| compound | space group | system | method | remark | result |
|---|---|---|---|---|---|
| gaseous AsH(OH) | - | name: hydrido(hydroxo)arsenic | binary-encounter-Bethe (BEB) theory on Hartree-Fock orbitals with an ωB97M-V threshold | not checked against measurements | rate coefficient for ionization by electron impact (Maxwell–Boltzmann distribution, k_BT_e = 2 eV) 2.9e-16 m³/s; rate coefficient for ionization by electron impact (Maxwell–Boltzmann distribution, k_BT_e = 3 eV) 1.9e-15 m³/s; rate coefficient for ionization by electron impact (Maxwell–Boltzmann distribution, k_BT_e = 5 eV) 1e-14 m³/s; rate coefficient for ionization by electron impact (Maxwell–Boltzmann distribution, k_BT_e = 10 eV) 4.6e-14 m³/s |
| 4H-SiC | P63mc | Ca on Si's site, 4H polytype, quasi-cubic (k) Si site, charge +1, 3 unpaired electrons, no free-carrier scattering, 1e20 defects/cm³, averaged over directions | PBEsol (partly with r2SCAN force constants) + T-matrix and Boltzmann transport | the same calculation in r2SCAN missed its lab check on dopants that give free carriers; leaves out scattering by the defect's spin or reorientation; from a small supercell, whose images affect the defect strongly | LTC at 300 K with the defect modelled solely by its mass difference ΔM 369 W/mK |
| NH$_{3}$(ads) on Ni(111) | - | - | r2SCAN+rVV10//rev-vdW-DF2 | the same calculation in rev-vdW-DF2 missed its lab check on binding energies | ΔG$_{ads}$ (harmonic approximation, 200 °C, 10 Pa) 0.07 eV; ΔG$_{ads}$ (harmonic approximation, 300 °C, 10 Pa) 0.28 eV; ΔG$_{ads}$ (harmonic approximation, 400 °C, 10 Pa) 0.50 eV |
| Ne–P pair (neutral atoms, isolated) | - | state: lowest found, energy reference: free atoms | scalar-relativistic MP2 | not checked against measurements | interaction energy at a separation of 0.8 Å 87.20 eV; interaction energy at a separation of 0.9 Å 52.17 eV; interaction energy at a separation of 1 Å 32.31 eV; interaction energy at a separation of 1.1 Å 20.80 eV; interaction energy at a separation of 1.2 Å 13.96 eV; interaction energy at a separation of 1.3 Å 9.782 eV |
| the aqueous equilibrium [MoO(H2O)5]²⁺ ⇌ [Mo(OH)3(H2O)3]⁺ + H⁺ | - | - | ωB97M-V/SMD//B3LYP-D4 with no outer waters and a literature proton hydration energy | this method missed its lab check; the method's mean absolute error on like measurements is 4.1 log units | acidity constant pK_a at 25 °C 0.6; standard Gibbs free energy of reaction at 25 °C 3.6 kJ mol⁻¹ |
| amorphous gallium zinc oxide with an atomic Ga:Zn ratio of 1:2 | - | Ga atom (neighbours O at 1.86, 1.86, 1.87 and 1.89 Å; nearest metal Zn at 3.01 Å; 2.33 Å from the defect) at an O vacancy (charge +1; the missing O was bonded to 2 Ga and 1 Zn; nearest metals Zn at 1.8 Å, Ga at 1.9 Å, Ga at 2.3 Å, Zn at 2.8 Å and Ga at 3.4 Å) | LAK on r2SCAN geometries | not checked against measurements; a learned potential made the glass; it may ionize in a larger cell; the isotropic part lacks core polarization; this form is never the stable one in HSE06 | ⁶⁹Ga Fermi-contact hyperfine constant 56.5 MHz; principal ⁶⁹Ga hyperfine coupling constant of smallest magnitude 54.9 MHz; principal ⁶⁹Ga hyperfine coupling constant of intermediate magnitude 55.4 MHz; ⁶⁹Ga hyperfine principal value (largest in magnitude) 59.1 MHz |
| PbH$_{2}$⁺ (weakly bound adduct) + H⁻ channel in electron-impact dipolar dissociation of gas-phase PbH$_{3}$ | - | - | ωB97M-V//ωB97X-D3(BJ) | not checked against measurements | thermochemical threshold E$_{th}$(0 K) 7.32 eV |
| single Li atom on freestanding pristine monolayer HfSe$_{2}$ in the 1T phase | - | - | r2SCAN+rVV10 | this method missed its lab check | binding energy at the most stable site, relative to the free atom (positive = bound) 2.69 eV; formation energy at the most stable site, referenced to bulk Li -1.06 eV |